Computed values

Crystal; Space group; System; Method; Remark; Result
Y7Al24TiO48; C2; -; r²SCAN; -; "density 4.09 g/cm3; decomposition energy ΔE_d (compound minus competing phases) 54 meV atom⁻¹; cohesive energy per atom 6.61 eV per atom"
LiNiVO4; P4322; -; r²SCAN+U; -; calculated energy band gap 2.74 eV
Mg₄HgS₅; #160; -; HSE; -; "calculated minimum direct band gap 2.28 eV; calculated band gap in the presence of spin-orbit coupling 2.27 eV"
Y₈Rh₅C₁₂; #12; -; r²SCAN; -; volume 14.6 A^3/atom
Fe2Ni5Ga; Fmmm; (012) surface; r²SCAN; -; surface energy σ 2.01 J/m^2
Li₄Cu₃Mn₃Sn₂O₁₆; #8; -; r²SCAN+U; -; formation energy from the elements -1.69 eV per atom
Zr₄O; #221; -; r²SCAN; -; total magnetic moment per atom 0.00 μB per atom
Ca₃GaAs₃; #62; (101) surface; r²SCAN+rVV10; -; surface energy σ 0.81 J/m^2
Cu₅Ge₂Se₇; #5; (112) surface; r²SCAN; -; surface energy σ 0.45 J/m^2
Ca₂LaGa₄; #71; (001) surface; RPBE; on (001), N next to Ca, H to Ca and Ga; "dissociative adsorption barrier of gas-phase NH₃ (RPBE) 0.51 eV; dissociation barrier of adsorbed NH₃ (RPBE) 1.07 eV; DFT-RPBE transition state energy for dissociative chemisorption of NH₃ 0.508 eV"
Lu₃Ni₂Ga₄; #62; (103) surface, no spin; r²SCAN; -; work function φ 3.36 eV
cubic perovskite CsCdBr₃; #221; -; r²SCAN+rVV10; -; bulk elastic modulus 32 GPa
Ni3O4; Cmmm; (010) surface; r²SCAN; may be polar; surface energy σ 1.34 J/m^2
Na4CuTeO6; C2/c; (11-1) surface; r²SCAN; -; ionization potential 4.01 eV
HfAsS; #71; -; r²SCAN; -; formation energy from the elements -1.35 eV per atom
Sr4Cu2O7; Cmmm; -; r²SCAN; -; "density 4.56 g/cm3; decomposition energy ΔE_d (compound minus competing phases) 123 meV atom⁻¹; cohesive energy per atom 4.76 eV per atom"
CdAlSbTe; R3m; (11-20) surface; HSE06, as a correction to r²SCAN+rVV10; -; "IP (HSE06) 5.38 eV; EA (HSE06, most stable surface) 3.63 eV"
NbWB; #63; (061) surface; r²SCAN; -; surface energy σ 3.57 J/m^2
VNi₆Ge; #123; -; r²SCAN; -; bulk elastic modulus 224 GPa
Au₂In₂TeS₃; #5; -; r²SCAN; -; formation energy from the elements -0.40 eV per atom
ZrMoO₅; #15; (130) surface; r²SCAN; -; surface energy σ 0.57 J/m^2
Bi3InS6; R3m; -; G0W0 with spin-orbit coupling; -; calculated energy band gap 1.12 eV
BeCdGe₂As₄; #82; -; an optimally tuned hybrid with spin-orbit coupling; -; calculated energy band gap 0.88 eV
Bi₂PdO₄; #130; (001) surface; r²SCAN; -; surface energy σ 0.50 J/m^2